Computed values

1. polar orthorhombic (Pca21) Hf0.5Zr0.5O2 with V on 12.5% of the cation sites and N on 6.25% of the anion sites, stress-free, one quasi-random Hf14Zr14V4O60N4 cell, uniform polarization reversal through the tetragonal structure: HSE06 on r2SCAN+rVV10 geometries (remark: the tetragonal structure is distorted) theoretical band gap (at the transition state) 3.4 eV
2. YAl₃N₄ in Cm, Cr incorporated on the Y sublattice, ordered alloy, chemical potentials referenced to the elemental phases: HSE06 (remark: a hybrid suits this metal reservoir poorly; not checked against measurements) formation energy with Fermi level in mid gap 1.02 eV, most stable charge with Fermi level in mid gap 1 e, formation energy with Fermi level at valence band top (charge +2) -1.43 eV, formation energy with Fermi level at valence band top (charge +1) -0.85 eV, formation energy with Fermi level at valence band top (charge 0) 1.35 eV, formation energy with Fermi level at valence band top (charge -1) 4.54 eV
3. α-cristobalite SiO₂(101) surface with a coverage of 4.9 F/nm², etch step (*O)2SiF2 + ClF3(g) → (*O)SiF3 + *OClF2 (ClF3 breaking the Si-O back bond; once the site has reacted with 1 HF), 1.63 nm² supercell: HSE06-D3(BJ)//r2SCAN+rVV10 (remark: r2SCAN+rVV10 missed its lab check on barriers; a lower path may exist; other bonds change too) reverse barrier 0.85 eV
4. first transition state in the aqueous cleavage of the Si-O bond of Si(OH)2-O in the ring Si(OH)2O(SiH2O)2 (a cluster model of strained SiO2) by F⁻, 3 further explicit waters, etchant at 1 mol/L, associative path; at this point: Si-F forms: ωB97M-V/SMD//B3LYP-D4 Si-O Wiberg bond order (bond to the leaving group) 0.68, intrinsic atomic orbital charge on the central Si 1.90 e, intrinsic atomic orbital charge on the leaving O -1.02 e, Si-F Wiberg bond order (forming bond) 0.20